Calculated properties

formula, case, theory, result
zinc blende silicon carbide, "Co substituting for Si (Co_{Si}), 3C polytype, charge -1, spin 2, about D2d symmetry, nucleus: Si with 4 C at 1.88 to 1.89 Å, 6.16 Å from the atom with the most spin, mean of 4 alike", r2SCAN on HSE06 geometries, Voronoi spin population of the atom 0.003 electrons
baddeleyite-type hafnium oxide, "S-S pair (S_{O}–S_{O}), charge -1, spin 1/2, on the O site with 3 Hf at a mean 2.08 Å and the O site with 3 Hf at a mean 2.08 Å, about C1 symmetry, nucleus: S with 4 Hf at 2.43 to 2.89 Å and 4 O at 2.65 to 2.74 Å, part of the defect, 2.45 Å from the atom with the most spin", hybrid DFT (HSE06), Voronoi spin population of the atom 0.007 electrons; p-orbital spin population in the atom's PAW sphere -0.001 electrons; d-projected spin magnetization within the atom's PAW sphere 0.002 electrons